First-principles data

DFT-r2SCAN predicts that Rb2(H6TeO6)(SO4) (space group P2_1/c) has a cell volume per atom of 12.4 Å^3/atom.
r²SCAN+rVV10 predicts that RbPaOS2 (space group P2_1/m) has a splitting of the top two valence bands of 0.04 eV.